First-principles data

[r2SCAN+rVV10] Sr6PdPt [Amm2]: stacking period per layer in the parent crystal = 7.01 Å, shortest interlayer contact = 4.32 Å
[r2SCAN+rVV10] B₂S₃ [P2₁/c]: stacking period per layer in the parent crystal = 3.45 Å, shortest interlayer contact = 3.58 Å
[r2SCAN+rVV10] BaV₂F₁₂ [C2]: stacking period per layer in the parent crystal = 9.40 Å, shortest interlayer contact = 2.81 Å
[r2SCAN+rVV10] La₂FeC [Immm]: stacking period per layer in the parent crystal = 7.31 Å, shortest interlayer contact = 4.53 Å
[r2SCAN+rVV10] C₄H₆O₄Zn [P2₁/c]: stacking period per layer in the parent crystal = 7.00 Å, shortest interlayer contact = 2.29 Å
[r2SCAN+rVV10] C₇H₄AgBrO₃ [P2₁/c]: stacking period per layer in the parent crystal = 6.22 Å, shortest interlayer contact = 2.07 Å
[r2SCAN+rVV10] CaAl2(NH2)8 [Pc]: stacking period per layer in the parent crystal = 6.19 Å, shortest interlayer contact = 2.03 Å
[r2SCAN+rVV10] NbPdTe5 [Pnma]: stacking period per layer in the parent crystal = 6.58 Å, shortest interlayer contact = 3.78 Å
[r2SCAN+rVV10] Ba₄PN [P2/m]: stacking period per layer in the parent crystal = 7.81 Å, shortest interlayer contact = 5.16 Å
[r2SCAN+rVV10] CaSbSe₂F [P4/nmm]: stacking period per layer in the parent crystal = 14.13 Å, shortest interlayer contact = 3.53 Å
[r2SCAN+rVV10] SeOF [P1]: stacking period per layer in the parent crystal = 5.17 Å, shortest interlayer contact = 2.91 Å
[r2SCAN+rVV10] BaSrAu [C2/m]: stacking period per layer in the parent crystal = 7.30 Å, shortest interlayer contact = 4.58 Å
[r2SCAN+rVV10] In(SeH)Se [Cc]: stacking period per layer in the parent crystal = 6.88 Å, shortest interlayer contact = 3.36 Å
[r2SCAN+rVV10] VMoTe₄ [Cm]: stacking period per layer in the parent crystal = 6.67 Å, shortest interlayer contact = 3.73 Å
[r2SCAN+rVV10] YAsSe₄ [P1̄]: stacking period per layer in the parent crystal = 7.01 Å, shortest interlayer contact = 3.62 Å
[r2SCAN+rVV10] Ag2BiTe3 [P21/m]: stacking period per layer in the parent crystal = 6.38 Å, shortest interlayer contact = 3.33 Å
[r2SCAN+rVV10] Ca2IrGa [R3m]: stacking period per layer in the parent crystal = 7.21 Å, shortest interlayer contact = 4.24 Å
[r2SCAN+rVV10] CuTiPS₅ [P1̄]: stacking period per layer in the parent crystal = 6.53 Å, shortest interlayer contact = 3.47 Å
[r2SCAN+rVV10] PdZr₂Se₆ [C2/m]: stacking period per layer in the parent crystal = 6.52 Å, shortest interlayer contact = 3.56 Å
[r2SCAN+rVV10] La(NO₃)₃ [P2₁/c]: stacking period per layer in the parent crystal = 10.97 Å, shortest interlayer contact = 2.91 Å
[r2SCAN+rVV10] C12H20CuN12Na2O18 [P-1]: stacking period per layer in the parent crystal = 5.23 Å, shortest interlayer contact = 1.70 Å
[r2SCAN+rVV10] Ba₄PdCu [P2/m]: stacking period per layer in the parent crystal = 7.27 Å, shortest interlayer contact = 4.60 Å
[r2SCAN+rVV10] Zn₂(SeO₃)Cl₂ [P2₁/c]: stacking period per layer in the parent crystal = 7.47 Å, shortest interlayer contact = 3.44 Å
[r2SCAN+rVV10] SrSnBi [Cmcm]: stacking period per layer in the parent crystal = 9.56 Å, shortest interlayer contact = 3.60 Å